DFT results

With vdW-DF2, we obtain for CF over Ru(0001) partly covered by a (2×2) O adlayer of one-quarter monolayer in hcp threefold hollows (molecular adsorption, coverage 0.99 nm⁻²) (remark: at best metastable, as a reacted form is lower in r2SCAN+rVV10) a minimum C-Ru distance between adsorbate C and surface Ru of 2.04 Å.
With rev-vdW-DF2, we obtain for cyclo[CH₂CH₂CH₂CH₂CHCH]/CsCl-type RuSi(110) (Ru/Si termination) a nearest surface Ru distance from adsorbate C of 2.34 Å and a d_max(C-C) within the adsorbate of 1.53 Å.
With rev-vdW-DF2, we obtain for tricarbonyl(2,3-dimethylbutadiene)ruthenium adsorbed on bare RuAl(110) (coverage 1.00 per nm², intact) (remark: at best metastable, as a reacted form is lower in r2SCAN+rVV10) a minimum C-Ru distance between adsorbate C and surface Ru of 1.98 Å.